Computed values

compound & space group & case & theory & remark & result & measured \\
\hline
zinc-blende GaN & F-43m & neutral Ga vacancy, 32-atom cell & PBE0@PBE & doubtful & computed widest gap in the density of states around E_F 1.464 eV & undoped GaN (zincblende, F-43m): band gap 3.3 eV (0 K, direct) \\
Hf2S3Se & P21/m & - & rVV10 & - & computed widest gap in the density of states around E_F 0.800 eV; computed E_LUMO − E_HOMO 0.800 eV & - \\
InGa4Al3N8 & Pm & neutral Ga antisite on the In site (Ga_In), supercell of 64 atoms & DD-RSH-CAM & - & computed widest gap in the density of states around E_F 3.967 eV; computed E_LUMO − E_HOMO 3.967 eV & - \\
Sr2LaSbO6 & P21/c & neutral Sb vacancy (V_Sb), supercell of 40 atoms & optB88-vdW & doubtful: the moment doesn't fit the electron count, so bands are partly filled on this k-mesh & computed widest gap in the density of states around E_F 2.839 eV; computed E_LUMO − E_HOMO 0.000 eV & - \\
K2NaBP2 & C2/m & - & r2SCANh & - & computed widest gap in the density of states around E_F 2.635 eV; computed E_LUMO − E_HOMO 2.635 eV & - \\
Zn7S6Te & P1 & P substituting for S (site 5 of 6), 1 in 12 & WC & doubtful & computed widest gap in the density of states around E_F 1.447 eV & - \\
MnN4H8Cl2 & C2/m & C incorporated on the N sublattice (C_N), sublattice concentration 1/12 & r2SCANh & - & computed widest gap in the density of states around E_F 2.271 eV; computed E_LUMO − E_HOMO 2.271 eV; total magnetic moment per cell 14 μ_B; max. atomic spin moment m_s 4.496 μ_B & - \\
Mg2MoInO6 & R3 & Ca incorporated on the Mg sublattice (Ca_Mg) (site 1 of 2), sublattice concentration 1/8 & r2SCAN+D3(BJ)-ATM & doubtful: the cell isn't fully relaxed & computed widest gap in the density of states around E_F 2.291 eV; computed E_LUMO − E_HOMO 0.000 eV & - \\
MgGaAlO4 & C2/m & neutral O vacancy (V_O) (next to 1 Al, 1 Ga and 2 Mg), supercell of 42 atoms & HSE06 & - & computed widest gap in the density of states around E_F 4.196 eV; computed E_LUMO − E_HOMO 4.196 eV & - \\
cubic CaSiO3 perovskite & Pm-3m & Fe incorporated on the Ca sublattice (Fe_Ca), sublattice concentration 1/8 & DD-r2SCANH & doubtful: the cell's symmetry or starting geometry may have kept it from a lower structure & computed widest gap in the density of states around E_F 4.973 eV; computed E_LUMO − E_HOMO 4.973 eV & - \\
Ag4Hg2Sn2S5ClSe2 & Cm & two solute atoms far from each other & r²SCAN & - & computed widest gap in the density of states around E_F 0.607 eV; computed E_LUMO − E_HOMO 0.607 eV & - \\
β-zinc diphosphide & - & B dopant on a Zn site (site 1 of 2), 1-in-8 replacement & HSE12 & doubtful: the k-mesh, or the interpolation on it, may be too coarse & computed widest gap in the density of states around E_F 0.851 eV; total magnetic moment per cell 0.500 μ_B; max. atomic spin moment m_s 0.051 μ_B & undoped ZnP2 (black modification (type 2), P21/c): band gap 1.6 eV (single crystal, 2 K, from D exciton series, E perpendicular to c) \\
Cu2CdGeS2Se2 & C2 & Hg incorporated on the Cd sublattice (Hg_Cd), sublattice concentration 1/4 & r2SCAN+rVV10 & - & computed widest gap in the density of states around E_F 0.333 eV; computed E_LUMO − E_HOMO 0.333 eV & - \\
Ga2BP3 & P3m1 & neutral P vacancy (V_P) (next to 3 B and 1 Ga), supercell of 24 atoms & DD-RSH-CAM & - & computed widest gap in the density of states around E_F 0.880 eV; computed E_LUMO − E_HOMO 0.880 eV; total magnetic moment per cell 1 μ_B; max. atomic spin moment m_s 0.288 μ_B & - \\
CuAs7PS7Br & P21/c & Se incorporated on the Br sublattice (Se_Br), sublattice concentration 1/4 & r2SCAN+D3(BJ) & - & computed widest gap in the density of states around E_F 1.501 eV; computed E_LUMO − E_HOMO 0.240 eV & - \\
LaAgCdP2 & P3m1 & neutral Cd antisite on the La site (Cd_La), supercell of 45 atoms & HSE06 & - & computed widest gap in the density of states around E_F 0.763 eV; computed E_LUMO − E_HOMO 0.000 eV & - \\